Zr6Co23 (Fm-3m) / DFT-r2SCAN (remark: without LO-TO splitting) / highest optical phonon frequency at Γ 317 cm⁻¹
AgInSnS4 (Imma), at 300 K / DFT-r2SCAN / phononic part of the thermal conductivity for heat flow along the crystallographic a axis 2.3 W/(m K) / κph ∥ b 1.9 W/(m K) / phonon thermal conductivity parallel to c 2.5 W/(m K)
ZrIrSi (#62) / DFT-r2SCAN / ρ(300 K) 98 μΩ-cm
D022 NbPd₃ (#139) / DFT-r2SCAN / ρ(300 K) 13 μΩ-cm
CsHgBr₃ (#152), p-type carriers / HSE06 + spin-orbit coupling / S (600 K, doping 1e+18 cm⁻³) 653 uV/K / S (600 K, doping 1e+19 cm⁻³) 455 uV/K / S (600 K, doping 1e+20 cm⁻³) 257 uV/K / S (600 K, doping 1e+21 cm⁻³) 63 uV/K
Nb₂Ru₃Si₂ (#160), p-type carriers / r2SCAN + spin-orbit coupling (remark: The undoped crystal's own electrons and holes change the coefficient by 10 μV/K or more up to 10¹⁸ per cm³ at 300 K, up to 10²⁰ at 600 K and up to 10²⁰ at 900 K, and the second set's often at heavier doping and lower temperature too. Those values, of which some even have their sign reversed, hang on the gap, and on giving electrons and holes the same relaxation time. HSE06 gives these bands a gap of 0.65 eV) / (PF/τ)_max (300 K, abs(S) ≥ 100 μV/K) 17 ×10¹⁰ W/(m K² s)
HfFeIrAl (#216), at 600 K / DFT-r2SCAN / lattice heat conductivity 12 W/(m K) / lattice thermal conductivity κl in the absence of isotopic disorder 12 W/(m K) / lattice thermal conductivity κL for 100 nm grains 7.2 W/(m K) / phononic thermal diffusivity 4.2 mm²/s / volumetric heat capacity at constant volume 2.79 MJ/(m³ K) / Cv-weighted anharmonic phonon linewidth as % of frequency 0.68
Fe₃Al₂Si₃O₁₂ (#9) / r2SCAN+U and HSE06 (remark: signs depend on the cell's orientation) / piezoelectric strain tensor component d11 0.4 pC/N / piezoelectric strain tensor component d12 -0.3 pC/N / piezoelectric strain tensor component d13 0.3 pC/N / piezoelectric strain tensor component d15 1.2 pC/N / piezoelectric strain tensor component d24 0.0 pC/N / piezoelectric strain tensor component d26 0.2 pC/N
LaVF₅ (#15) / r2SCAN+U and HSE06 / wavenumber of the highest-lying longitudinal polar phonon 591 cm⁻¹
Y₂Ni₂Ga (#71) / DFT-r2SCAN / energy below which phonons contribute half of the electrical resistivity at 77 K 14 meV
NbBr₄ (#12), at 300 K / r2SCAN+rVV10 / a-axis κph within one 100 nm crystallite 0.56 W/(m K) / lattice thermal conductivity along the b axis within a single 100 nm grain 3.6 W/(m K) / lattice contribution to the thermal conductivity along c within one grain of size 100 nm 0.56 W/(m K)
MnSn₂(BO₃)₂ (#12), at 600 K / r2SCAN+U+rVV10 / cubic-to-harmonic force ratio in percent at classical thermal displacements 21 / 4ph percentage of the scattering rate of heat-carrying modes 15 / percentage contribution of tunneling to thermal conductivity 19
SrCuTeF (#129), p-type carriers / HSE06 + spin-orbit coupling / peak τ-scaled power factor σS²/τ at 300 K 5.6 ×10¹⁰ W/(m K² s) / peak τ-scaled power factor σS²/τ at 600 K 18 ×10¹⁰ W/(m K² s) / peak τ-scaled power factor σS²/τ at 900 K 33 ×10¹⁰ W/(m K² s)
Ca₂Rh₅B₄ (#69) / DFT-r2SCAN / Ca a-axis RMS displacement at 298 K 0.098 Å / root-mean-square displacement of calcium atoms along b at 298 K 0.083 Å / u_rms of Ca along c at 298 K 0.088 Å / Rh a-axis RMS displacement at 298 K 0.060 Å / root-mean-square displacement of rhodium atoms along b at 298 K 0.067 Å / u_rms of Rh along c at 298 K 0.064 Å
Au2S (Pn-3m), at 300 K / DFT-r2SCAN / 50% thermal conductivity accumulation frequency at 100 nm grain size 61 cm⁻¹ / 90% thermal conductivity accumulation frequency at 100 nm grain size 142 cm⁻¹
InOBr (Pmmn) / r2SCAN+rVV10 / energy above the hull (EAH) 0.0 meV/atom / cohesive energy per atom 3.84 eV atom⁻¹ / ρ 5.49 g/cm^3